{"formula": "HfO2(-111) (monoclinic, chlorinated surface, 9.2 Cl/nm²)", "case": "top Hf atom (originally bonded to 4 O and 3 Cl) carrying 2 NH3, A = 1.31 nm² per surface cell", "xc": "r²SCAN+rVV10", "remark": "includes the strain of a crowded layer", "Bader charge of the Hf atom [e]": 2.52, "total Bader charge of the ligands [e]": 0.21, "outward displacement of the Hf atom [Å]": 3.86, "length of the Hf atom's shortest bond to the surface [Å]": 2.55, "number of the Hf atom's remaining bonds to the surface": 3}
{"formula": "amorphous-state HfF4", "case": "top Hf atom (originally bonded to 6 F) carrying 2 OCH3 (the surface has 2 F fewer), A = 1.39 nm² per surface cell", "xc": "r²SCAN+rVV10", "remark": "one site of one small amorphous model", "Bader charge of the Hf atom [e]": 2.79, "total Bader charge of the ligands [e]": -1.18, "outward displacement of the Hf atom [Å]": 0.06, "length of the Hf atom's shortest bond to the surface [Å]": 2.11, "number of the Hf atom's remaining bonds to the surface": 3}